Calculated properties

We ran HISS on osmium incorporated on the gallium sublattice (Os$_{Ga}$) in wurtzite GaN in P6$_{3}$mc (spin magnetic moments of 0 and 1 μB in charge states +1 and 0, respectively) (remark: such values missed their lab check) and found that its relaxation energy (charge +1, from the geometry of charge 0) is 0.73 eV, its Huang Rhys factor (charge +1, from the geometry of charge 0) is 18, its effective phonon energy (charge +1, along the +1/0 configuration coordinate) is 36 meV, its relaxation energy (charge 0, from the geometry of charge +1) is 0.69 eV, its Huang Rhys factor (charge 0, from the geometry of charge +1) is 17 and its effective phonon energy (charge 0, along the +1/0 configuration coordinate) is 35 meV. When manganese incorporated on the zinc sublattice (Mn$_{Zn}$) in zincite (ZnO) (spin magnetic moments of 3 and 4 μB in charge states +2 and +1, respectively) is calculated with HISS (remark: from an extrapolated curve; such values missed their lab check), the relaxation energy (charge +2, from the geometry of charge +1) is 1.14 eV and the Huang Rhys factor (charge +2, from the geometry of charge +1) is 22. We ran HSE06 on a defect pair of a hydrogen interstitial and a nitrogen interstitial (H$_{i}$–N$_{i}$) in monoclinic HfO$_{2}$ (M$_{tot}$ = 1 μ_B at q = +1, M$_{tot}$ = 0 μ_B at q = 0, metastable state at q = 0) (remark: one charge is never the lowest (negative U); such values missed their lab check) and found that its relaxation energy (charge +1, from the geometry of charge 0) is 1.40 eV, its Huang Rhys factor (charge +1, from the geometry of charge 0) is 37, its effective phonon energy (charge +1, along the +1/0 configuration coordinate) is 34 meV, its relaxation energy (charge 0, from the geometry of charge +1) is 1.51 eV, its Huang Rhys factor (charge 0, from the geometry of charge +1) is 38 and its effective phonon energy (charge 0, along the +1/0 configuration coordinate) is 36 meV. We ran HSE06 on a defect pair of boron incorporated on the silicon sublattice and a hydrogen interstitial (B$_{Si}$–H$_{i}$) in β-Si$_{3}$N$_{4}$ in P6$_{3}$/m (M$_{tot}$ = 1 μ_B at q = -1, M$_{tot}$ = 0 μ_B at q = -2, metastable state at q = -2) (remark: one charge is never the lowest (negative U); it has rearranged away from the named sites; the pair isn't bound at some charges; such values missed their lab check) and found that its relaxation energy (charge -1, from the geometry of charge -2) is 2.08 eV and its relaxation energy (charge -2, from the geometry of charge -1) is 1.71 eV. We ran HISS on a gold interstitial (Au$_{i}$) in sapphire (Al$_{2}$O$_{3}$) (M$_{tot}$ = 0 μ_B at q = +3, M$_{tot}$ = 1 μ_B at q = +2, metastable state at q = +2) (remark: the same atoms are lower as another defect; such values missed their lab check) and found that its relaxation energy (charge +3, from the geometry of charge +2) is 1.33 eV and its relaxation energy (charge +2, from the geometry of charge +3) is 2.80 eV. When Re on Si's site in 4H-SiC in P63mc (on the quasi-cubic site of Si, net spin 1 μB at charge +2 and 2 μB at charge +1) is calculated with r²SCAN (remark: one charge would lose its carrier to a band; such values missed their lab check), the relaxation energy (charge +2, from the geometry of charge +1) is 0.29 eV, the Huang Rhys factor (charge +2, from the geometry of charge +1) is 3.4, the effective phonon energy (charge +2, along the +2/+1 configuration coordinate) is 76 meV, the relaxation energy (charge +1, from the geometry of charge +2) is 0.30 eV, the Huang Rhys factor (charge +1, from the geometry of charge +2) is 3.4 and the effective phonon energy (charge +1, along the +2/+1 configuration coordinate) is 78 meV. When a native oxygen interstitial (O$_{i}$) in InGaZnO$_{4}$ in P2/m (cation-ordered structure, total magnetic moment 1 μB for q = -1 and 0 μB for q = -2) is calculated with r²SCAN (remark: one charge is never the lowest (negative U); such values missed their lab check), the relaxation energy (charge -1, from the geometry of charge -2) is 0.90 eV, the Huang Rhys factor (charge -1, from the geometry of charge -2) is 31, the effective phonon energy (charge -1, along the -1/-2 configuration coordinate) is 23 meV, the relaxation energy (charge -2, from the geometry of charge -1) is 1.43 eV, the Huang Rhys factor (charge -2, from the geometry of charge -1) is 47 and the effective phonon energy (charge -2, along the -1/-2 configuration coordinate) is 27 meV. We ran HISS on interstitial Fe in α-quartz SiO2 in P3221 (net spin 4 μB at charge +2 and 3 μB at charge +1) (remark: such values missed their lab check) and found that its relaxation energy (charge +2, from the geometry of charge +1) is 1.08 eV and its relaxation energy (charge +1, from the geometry of charge +2) is 1.26 eV. When a divacancy (V2) (Vac$_{Si}$–Vac$_{Si}$) in Si-I (spin magnetic moments of 1 and 0 μB in charge states -1 and -2, respectively) is calculated with HISS (remark: the spin is unsure; may be a broken-symmetry spin state; such values missed their lab check), the relaxation energy (charge -1, from the geometry of charge -2) is 0.17 eV, the Huang Rhys factor (charge -1, from the geometry of charge -2) is 13, the effective phonon energy (charge -1, along the -1/-2 configuration coordinate) is 13 meV, the relaxation energy (charge -2, from the geometry of charge -1) is 0.25 eV, the Huang Rhys factor (charge -2, from the geometry of charge -1) is 17 and the effective phonon energy (charge -2, along the -1/-2 configuration coordinate) is 15 meV. We ran r²SCAN on ruthenium incorporated on the aluminum sublattice (Ru$_{Al}$) in 2H-AlN (spin magnetic moments of 2 and 3 μB in charge states -1 and -2, respectively) (remark: the spin is unsure; a lower electronic state was found; such values missed their lab check) and found that its relaxation energy (charge -1, from the geometry of charge -2) is 0.97 eV, its Huang Rhys factor (charge -1, from the geometry of charge -2) is 48, its effective phonon energy (charge -1, along the -1/-2 configuration coordinate) is 17 meV, its relaxation energy (charge -2, from the geometry of charge -1) is 1.03 eV, its Huang Rhys factor (charge -2, from the geometry of charge -1) is 47 and its effective phonon energy (charge -2, along the -1/-2 configuration coordinate) is 18 meV.